First-principles data

Si(111) with one F bonded to every outermost Si atom, etch step (*Si)3Si• + HCl(g) → (*Si)3SiCl + H(g) (the dangling bond taking Cl from HCl), periodic surface cell, 1.15 nm² in area | r2SCAN+rVV10 | length of the new Si-Cl bond in the product: 2.06 Å